formula & space group & system & functional & magnetic moment per atom [μ_B/atom] \\
\hline
WVSe3Te & - & sheet & LDA & 0.0 \\
Nb2Co3Ag & No. 166 & - & optB88-vdW & 0.7 \\